Simulation summary

Q: What does HSE give for cubic CaSiO3 perovskite (space group Pm-3m, no. 221)?
A: The isotropic aggregate V_P is 10.52 km/s, the v_t (polycrystal) is 6.322 km/s and the θ_D from the mean sound velocity is 998.0 K.
In experiments on CaSiO3 (wollastonite, P-1), the longitudinal speed of sound is 7.48 km/s, the transverse speed of sound is 4.26 km/s and the Debye temperature is 594 K (from elastic constants).

Task: estimate the SevenNet-l3i5 (machine-learned potential) result for ScZrNi2 (space group Fm-3m).
Answer: isotropic aggregate V_P 4.991 km/s, v_t (polycrystal) 2.153 km/s and θ_D from the mean sound velocity 285.0 K

Task: estimate the GGA-PBEsol result for monoclinic Mg2Cd2TeSe3 (space group C2, no. 5).
Answer: isotropic aggregate V_P 3.759 km/s, v_t (polycrystal) 1.762 km/s and θ_D from the mean sound velocity 193.0 K

Q: What does r²SCAN give for zinc-blende MgSe?
A: The isotropic aggregate V_P is 4.765 km/s, the v_t (polycrystal) is 2.341 km/s and the θ_D from the mean sound velocity is 263.6 K.

Task: estimate the SevenNet-l3i5 (machine-learned potential) result for cubic YScAgCu (space group F-43m, no. 216).
Answer: isotropic aggregate V_P 4.028 km/s, v_t (polycrystal) 1.867 km/s and θ_D from the mean sound velocity 227.4 K

Task: estimate the GGA-PBEsol result for MnRh3Pt (space group P21/m) (remark: not the ground state).
Answer: isotropic aggregate V_P 5.529 km/s, v_t (polycrystal) 3.112 km/s and θ_D from the mean sound velocity 432.4 K

Task: estimate the GGA-PBEsol result for MoW2Pt6Cu3 (space group Cmmm).
Answer: isotropic aggregate V_P 4.824 km/s, v_t (polycrystal) 2.587 km/s and θ_D from the mean sound velocity 355.8 K

Q: What does MACE-MPA-0 (machine-learned potential) give for Ni2As (space group Fm-3m)?
A: The isotropic aggregate V_P is 5.079 km/s, the v_t (polycrystal) is 2.126 km/s and the θ_D from the mean sound velocity is 298.8 K.